Simulation summary

With rev-vdW-DF2, we obtain for H stripping from AlH3(N(CH3)3)* to AlH2(N(CH3)3)* + H* on Mo(110) precovered with 5.3 I per nm² (simulation cell of 1.12 nm² in the surface plane) (remark: this method missed its lab check on clean surfaces' barriers) a saddle-point energy with respect to the gaseous reactant of -2.19 eV and a transition-state energy relative to that on the clean surface, both referenced to the gas phase of 1.26 eV.

Calculations on the reaction SiCl4* → SiCl3* + Cl* on Si-terminated PtSi(011) (axes b < a < c) precovered with 3.8 CH2CHCH2 per nm² (1.58 nm² cell) with RPBE//rev-vdW-DF2 (remark: the barrier may be too high, as the path starts above the reactants' lowest state; the barrier may be too low, as DFT didn't follow the whole path) yield a saddle-point energy with respect to the gaseous reactant of 1.18 eV.

With rev-vdW-DF2, we obtain for the reaction HCOOH* → HCOO* + H* on Ru(0001) precovered with 2.5 acac per nm² (1.59 nm² cell, acac: acetylacetonate) (remark: this method missed its lab check on clean surfaces' barriers; any barrier to entering the layer is left out) a saddle-point energy with respect to the gaseous reactant of -0.33 eV.

With RPBE//rev-vdW-DF2, we obtain for the elementary step CH3OH* → CH3O* + H* on the Ir(111) surface precovered by 2.5 Me-amd nm⁻² (1.61 nm² cell, Me-amd: N,N'-dimethylacetamidinate) (remark: any barrier to entering the layer is left out) a saddle-point energy with respect to the gaseous reactant of 0.87 eV.

With r2SCAN+rVV10//rev-vdW-DF2, we obtain for the reaction Al(CH3CH(CH2)CH3)3* → Al(CH3CH(CH2)CH3)2* + CH3CH(CH2)CH3* on Al/Ni-terminated NiAl(110) precovered with 2.4 Me-amd per nm² (1.64 nm² cell, Me-amd: N,N'-dimethylacetamidinate) (remark: the same calculation in rev-vdW-DF2 missed its lab check on clean surfaces' barriers; the layer rearranges into a higher form than its reference, and a lower one may exist; any barrier to entering the layer is left out) a saddle-point energy with respect to the gaseous reactant of -0.45 eV.

Calculations on the reaction Rh(MeCp)(chd)* → Rh(cyclo[CH2CHCHCHCHCH])(MeCp)* + H* on Rh(100) (chd: 1,3-cyclohexadiene) with r2SCAN+rVV10//rev-vdW-DF2 (remark: the same calculation in rev-vdW-DF2 missed its lab check; a lower path, on which other bonds change too, may exist) yield a saddle-point energy with respect to the gaseous reactant of -1.33 eV.

Calculations on Si3H8(ads) → SiH3SiHSiH3(ads) + H(ads) on tetragonal MoSi2(110) (Mo/Si termination) with optB88-vdW//rev-vdW-DF2 (remark: the same calculation in rev-vdW-DF2 missed its lab check; it probably has a faster way to split) yield a saddle-point energy with respect to the gaseous reactant of -2.57 eV.

With r2SCAN+rVV10//rev-vdW-DF2, we obtain for the reaction Al(N(CH3)2)3* → Al(N(CH3)2)2* + N(CH3)2* on Al-terminated θ-CuAl2(001) precovered with 2.2 acac per nm² (1.83 nm² cell, acac: acetylacetonate) (remark: the same calculation in rev-vdW-DF2 missed its lab check on clean surfaces' barriers; the layer has a lower arrangement that the search missed; the surface itself rearranges; the layer rearranges into a higher form than its reference, and a lower one may exist) a saddle-point energy with respect to the gaseous reactant of -0.04 eV and a transition-state energy relative to that on the clean surface, both referenced to the gas phase of 1.79 eV.